Calculated properties

aminated monoclinic HfO2(001), with 3.8 bridging NH2 and 3.8 bridging OH per nm², surface O atom (bonded to Hf, and to Mo of the adsorbate; 0.7 Å above the adsorbate-free surface's top heavy atom) beside reacted MoF6 (split into F5Mo (on O) and F (on Hf)), coverage 0.95 per nm² / r2SCAN on r2SCAN+rVV10 geometries (remark: the surface is metastable, as it has a lower form; other products may be lower; less sure, as electrons probably drifted into a level that the hole pulls down) / Bader charge of O (with the core hole, counting its charge): -0.64 e
amorphous In-Zn-O with In:Zn = 1:2, O atom (bonded to 1 In and 3 Zn; 3.07 Å from the defect) at an O vacancy with one H 2.9 Å away (charge -1; as H on metal; the missing O was bonded to 4 Zn; the metals nearest to the vacant site are Zn at 1.5 Å, Zn at 1.6 Å, Zn at 1.8 Å, Zn at 2.3 Å and Zn at 3.2 Å) / HSE06 on r2SCAN geometries (remark: such values missed their lab check; a learned potential made the glass; it may ionize in a larger cell; metals trap two of the electrons, and in HSE06 such forms are almost never as stable as charge +1) / quadrupole coupling C_Q of ¹⁷O: -3.32 MHz
amorphous mixed oxide of indium, gallium and zinc in the atomic proportions 1:4:1, Ga atom (bonded to 4 O; 2.55 Å from the defect) at interstitial H (charge -1; as a hydroxyl; nearest metals Ga at 2.5 Å, Ga at 2.5 Å, Ga at 2.7 Å, Ga at 2.9 Å and Zn at 2.9 Å) / HSE06 on r2SCAN geometries (remark: such values missed their lab check; a learned potential made the glass; metals trap two of the electrons, and in HSE06 such forms are almost never as stable as charge +1; includes a lasting rearrangement of the glass) / quadrupole coupling C_Q of ⁷¹Ga: 19.4 MHz
amorphous Ga-Zn oxide (Ga:Zn = 1:1), Ga atom (bonded to 4 O; 3.54 Å from the defect) at an O vacancy holding one H (charge +1; as H on metal; the missing O was bonded to 1 Ga and 2 Zn; nearest metals Zn at 1.6 Å, Zn at 1.9 Å, Ga at 2.8 Å, Ga at 3.2 Å and Ga at 3.4 Å) / r2SCAN meta-GGA (remark: not checked against measurements; a learned potential made the glass; includes a lasting rearrangement of the glass; without the cell's charged background, about 0.2 eV higher per unit of positive charge; with the core hole its sign may differ) / initial-state Ga 1s binding-energy shift (relative to its element's mean in the defect-free film): 0.05 eV / initial-state Ga 1s binding-energy shift (relative to the same atom without the defect): 0.09 eV
free-standing (111) slab of polar orthorhombic (Pca21) Hf<sub>0.5</sub>Zr<sub>0.5</sub>O<sub>2</sub> with 6 cation layers, polar axis c, Hf and Zr in alternate planes, with 1 × (OH⁻ added on the positive face and H⁺ added on the negative face), doped with 2 N for O and 1 O vacancy per 45 Å² cell, dopants in the outermost cation layer at the polarization's negative face / one-shot HSE06 on r2SCAN+rVV10 orbitals and geometries (remark: the same calculation in r2SCAN+rVV10 missed its lab check; includes a lasting rearrangement of the host) / segregation energy from the film's middle (negative if favorable): -0.686 eV per N
aqueous cleavage of the Sn-O bond of Sn(OH)3-OGa(OH)2(H2O) (a cluster model of an oxide of In, Ga, Zn or Sn, such as IGZO or ITO) by water, microsolvated by 3 additional waters, hydrolysis in pure water / PBE0-D3(BJ)/SMD//B3LYP-D4 (remark: this method missed its lab check; includes the metal's uptake of water; the metal may hold too few waters; forms with a further bridge, which can be much lower, were left out) / Gibbs energy of the product complex relative to the separated reactants (25 °C): -48.8 kJ/mol
gas-phase reaction WCl5 + Si(NH2)(OSiH3)3 → W(NHSi(OSiH3)3)Cl4 + HCl, second reactant: a molecular model of an amino group on oxide; surface modeled: silicon oxynitride / ωB97M-V//ωB97X-D3(BJ) / Eckart tunneling factor at the highest transition state (100 °C): 0.88 / Eckart tunneling factor at the highest transition state (200 °C): 0.89 / Eckart tunneling factor at the highest transition state (300 °C): 0.90 / Eckart tunneling factor at the highest transition state (400 °C): 0.91
surface dissociation step COH* + * → CO* + H* on Hf/N-terminated HfN(100) / optB88-vdW//rev-vdW-DF2 (remark: the same calculation in rev-vdW-DF2 missed its lab check) / activation barrier from the adsorbed reactant: 0.84 eV